tungsten carbide (WC) (space group P-6m2, hexagonal), migration of the tantalum interstitial / r2SCAN (remark: not checked against measurements) / energy of the true interstitial relative to the lowest-energy configuration, in which it occupies a host site 1.00 eV